{"formula": "Zr3Te", "sg": "I-4, tetragonal", "case": "(100) surface plane, outermost layer Zr, subsurface Te", "xc": "r2SCAN", "mean of the two principal surface stresses (tension positive) [N/m]": 0.4}
{"formula": "TlP5", "sg": "Pmc21", "case": "(010) surface, ending in Tl over P", "xc": "r2SCAN", "mean of the two principal surface stresses (tension positive) [N/m]": 0.1}
{"formula": "C10H12Br10S8", "sg": "P-1, triclinic", "case": "(121) surface plane, outermost layer H, subsurface H and C3H2S4Br4", "xc": "r2SCAN+rVV10", "mean of the two principal surface stresses (tension positive) [N/m]": 0.0}
{"formula": "La2OSeF2", "sg": "R-3m, rhombohedral", "case": "(0001) surface plane, outermost layer F, subsurface F and La", "xc": "r2SCAN", "mean of the two principal surface stresses (tension positive) [N/m]": 2.3}
{"formula": "CoSn-type RhPb", "case": "(10-10) surface plane, outermost layer half a layer of RhPb, subsurface Pb", "xc": "r2SCAN", "mean of the two principal surface stresses (tension positive) [N/m]": 1.3}
{"formula": "SrRh2F11", "sg": "I4/mcm", "case": "(112) surface, ending in F over 2 F, 2 F and Rh", "xc": "r2SCAN", "mean of the two principal surface stresses (tension positive) [N/m]": 0.8}
{"formula": "Ca9Sn3N2", "sg": "P-3m1, trigonal", "case": "(0001) surface plane, outermost layer Sn, subsurface 3 Ca", "xc": "r2SCAN", "mean of the two principal surface stresses (tension positive) [N/m]": 0.4}
{"formula": "Pu3Si2", "sg": "P21/c, monoclinic", "case": "(10-1) surface plane, outermost layer Pu, subsurface Pu and 2 Si", "xc": "r2SCAN", "mean of the two principal surface stresses (tension positive) [N/m]": 0.2}
{"formula": "rock-salt YP", "sg": "Fm-3m", "case": "(111) surface, ending in half a plane of Y over P", "xc": "r2SCAN", "mean of the two principal surface stresses (tension positive) [N/m]": -1.1}
{"formula": "Sr2RhRuO6", "sg": "R-3, rhombohedral", "case": "(10-11) surface plane, outermost layer half a layer of Rh, subsurface O", "xc": "r2SCAN", "mean of the two principal surface stresses (tension positive) [N/m]": -1.2}
{"formula": "CrB-type VB", "sg": "Cmcm", "case": "(010) surface, ending in V over B", "xc": "r2SCAN", "mean of the two principal surface stresses (tension positive) [N/m]": 2.5}
{"formula": "CaTi5O11", "sg": "Pnma", "case": "(010) surface, ending in O over O and Ti2O", "xc": "r2SCAN", "mean of the two principal surface stresses (tension positive) [N/m]": 3.9}
{"formula": "Nb4CoP", "sg": "P4/mcc, tetragonal", "case": "(001) surface plane, outermost layer half a layer of CoP, subsurface 4 Nb", "xc": "r2SCAN", "mean of the two principal surface stresses (tension positive) [N/m]": 1.9}
{"formula": "PbS3", "sg": "P21/m, monoclinic", "case": "(102) surface plane, outermost layer Pb (out of PbS), subsurface S (out of PbS) and S", "xc": "r2SCAN+rVV10", "mean of the two principal surface stresses (tension positive) [N/m]": 0.5}
{"formula": "VNi4P16", "sg": "C2/c, monoclinic", "case": "(001) surface plane, outermost layer half a layer of V, subsurface P", "xc": "r2SCAN", "mean of the two principal surface stresses (tension positive) [N/m]": 0.6}
{"formula": "Sc5Si2Te", "sg": "I4/mcm, tetragonal", "case": "(110) surface plane, outermost layer half a layer of Sc2Te2, subsurface 2 Sc", "xc": "r2SCAN", "mean of the two principal surface stresses (tension positive) [N/m]": 1.3}
{"formula": "C4H10N2O10Zn", "sg": "C2/c, monoclinic", "case": "(100) surface plane, outermost layer O, subsurface 2 H", "xc": "r2SCAN+rVV10", "mean of the two principal surface stresses (tension positive) [N/m]": -0.3}
{"formula": "Egyptian blue (CaCuSi4O10)", "sg": "P4/ncc, tetragonal", "case": "(001) surface plane, outermost layer half a layer of Ca, subsurface CuO4", "xc": "r2SCAN", "mean of the two principal surface stresses (tension positive) [N/m]": -1.6}
{"formula": "SrCu4Sn2", "sg": "I4/mcm, tetragonal", "case": "(310) surface plane, outermost layer Cu, subsurface Sn", "xc": "r2SCAN", "mean of the two principal surface stresses (tension positive) [N/m]": 0.6}
{"formula": "Sr3GeN3", "sg": "R-3", "case": "(10-11) surface, ending in Sr over N", "xc": "r2SCAN", "mean of the two principal surface stresses (tension positive) [N/m]": 0.6}
{"formula": "Co5Ir", "sg": "C2/m, monoclinic", "case": "(310) surface plane, outermost layer Co5Ir, subsurface Co5Ir", "xc": "r2SCAN", "mean of the two principal surface stresses (tension positive) [N/m]": 2.5}
{"formula": "Hf2S", "sg": "P63/mmc", "case": "(10-10) surface, ending in half a plane of S over Hf", "xc": "r2SCAN", "mean of the two principal surface stresses (tension positive) [N/m]": 1.0}
{"formula": "inverse spinel zinc orthostannate", "sg": "Imma, orthorhombic", "case": "(110) surface plane, outermost layer half a layer of Zn, subsurface ZnSnO4", "xc": "r2SCAN", "mean of the two principal surface stresses (tension positive) [N/m]": 0.7}
{"formula": "Ba4MnGa2S6F4", "sg": "Cmce, orthorhombic", "case": "(001) surface plane, outermost layer half a layer of F, subsurface Ga", "xc": "r2SCAN", "mean of the two principal surface stresses (tension positive) [N/m]": 0.1}
{"formula": "silver dichromate (Ag2Cr2O7)", "sg": "P-1, triclinic", "case": "(10-1) surface plane, outermost layer O (out of CrO), subsurface O, O, Cr (out of CrO) and CrO", "xc": "r2SCAN", "mean of the two principal surface stresses (tension positive) [N/m]": 0.7}
{"formula": "RuNbO4", "sg": "I41md, tetragonal", "case": "(100) surface plane, outermost layer O, subsurface O and Ru2Nb2O4", "xc": "r2SCAN", "mean of the two principal surface stresses (tension positive) [N/m]": 0.7}
{"formula": "Li3Sr3Ni4N4", "sg": "Immm, orthorhombic", "case": "(103) surface plane, outermost layer half a layer of Li, subsurface LiSr", "xc": "r2SCAN", "mean of the two principal surface stresses (tension positive) [N/m]": 1.0}
{"formula": "LaPt4In", "sg": "F-43m, cubic", "case": "(110) surface plane, outermost layer half a layer of Pt, subsurface LaPt2In", "xc": "r2SCAN", "mean of the two principal surface stresses (tension positive) [N/m]": 1.7}
{"formula": "cubic perovskite strontium chromite", "case": "(110) surface plane, outermost layer half a layer of O, subsurface SrCrO", "xc": "r2SCAN", "mean of the two principal surface stresses (tension positive) [N/m]": -1.3}
{"formula": "FeMoO4", "sg": "P2/c", "case": "(010) surface, ending in 2 O over Mo", "xc": "r2SCAN+U", "mean of the two principal surface stresses (tension positive) [N/m]": -0.1}
{"formula": "Sr2PdCuGa4", "sg": "Amm2", "case": "(010) surface, ending in Sr2PdCuGa4 over Sr2PdCuGa4", "xc": "r2SCAN", "mean of the two principal surface stresses (tension positive) [N/m]": 0.5}
{"formula": "perovskite Ti3AlN", "case": "(111) surface plane, outermost layer half a layer of N, subsurface Ti3Al", "xc": "r2SCAN", "mean of the two principal surface stresses (tension positive) [N/m]": 1.0}